Task: estimate the HSE06 on r2SCAN geometries result for heavily doped GaAs (F-43m) with 3.12% substitution of Ga by Sc ([Sc] = 6.9×10²⁰ cm⁻³) (periodic array of neutral dopants, at the undoped r2SCAN lattice, no spin-orbit coupling) (remark: not checked against measurements).
Answer: position of the L conduction-band minimum relative to E_c before doping 0.411 eV and doping shift ΔE_L − ΔE_c of the CB valley at L relative to the band edge -0.009 eV

Q: What does LAK on r2SCAN geometries give for crystalline GaP (F-43m) containing 6.25 Be_Ga impurities per hundred Ga sites (1.5×10²¹ cm⁻³) (periodic array of neutral dopants, at the undoped r2SCAN lattice, no spin-orbit coupling) (remark: not checked against measurements)?
A: The position of the L conduction-band minimum relative to E_c before doping is 0.234 eV, the doping shift ΔE_L − ΔE_c of the CB valley at L relative to the band edge is -0.009 eV, the energy of the Γ valley above the CBM (undoped) is 0.657 eV and the shift of the Γ-point conduction band valley relative to E_C after doping is -0.004 eV.

Task: estimate the HSE06 on r2SCAN geometries result for heavily doped AlSb (F-43m) with 3.12% substitution of Sb by C ([C] = 5.4×10²⁰ cm⁻³) (periodic array of neutral dopants, at the undoped r2SCAN+rVV10 lattice, no spin-orbit coupling) (remark: not checked against measurements).
Answer: position of the L conduction-band minimum relative to E_c before doping 0.191 eV, doping shift ΔE_L − ΔE_c of the CB valley at L relative to the band edge -0.030 eV, energy of the Γ valley above the CBM (undoped) 0.527 eV and shift of the Γ-point conduction band valley relative to E_C after doping 0.005 eV

Task: estimate the DFT-r2SCAN result for heavily doped GaSb (F-43m) with 3.12% substitution of Ga by B ([B] = 5.5×10²⁰ cm⁻³) (periodic array of neutral dopants, at the undoped r2SCAN+rVV10 lattice, no spin-orbit coupling) (remark: not checked against measurements).
Answer: position of the L conduction-band minimum relative to E_c before doping 0.194 eV, doping shift ΔE_L − ΔE_c of the CB valley at L relative to the band edge 0.027 eV, energy of the Δ valley (0.81 of the way from Γ to X) above the conduction band minimum in the undoped host 0.557 eV and energy shift upon doping of the conduction valley at 0.81 of the Γ–X distance, measured from the band edge 0.054 eV

Task: estimate the HSE06 on r2SCAN geometries result for crystalline GaP (F-43m) containing 6.25 Se_P impurities per hundred P sites (1.5×10²¹ cm⁻³) (periodic array of neutral dopants, at the undoped r2SCAN lattice, no spin-orbit coupling) (remark: not checked against measurements).
Answer: position of the L conduction-band minimum relative to E_c before doping 0.238 eV, doping shift ΔE_L − ΔE_c of the CB valley at L relative to the band edge 0.072 eV, energy of the Γ valley above the CBM (undoped) 0.505 eV and shift of the Γ-point conduction band valley relative to E_C after doping -0.003 eV

Q: What does DFT-r2SCAN give for GaSb (F-43m) with Sn on 6.25% of the Ga sites (1.1×10²¹ cm⁻³) (periodic array of neutral dopants, at the undoped r2SCAN+rVV10 lattice, no spin-orbit coupling) (remark: not checked against measurements)?
A: The position of the L conduction-band minimum relative to E_c before doping is 0.195 eV, the doping shift ΔE_L − ΔE_c of the CB valley at L relative to the band edge is -0.014 eV, the energy of the Δ valley (0.81 of the way from Γ to X) above the conduction band minimum in the undoped host is 0.559 eV and the energy shift upon doping of the conduction valley at 0.81 of the Γ–X distance, measured from the band edge is -0.058 eV.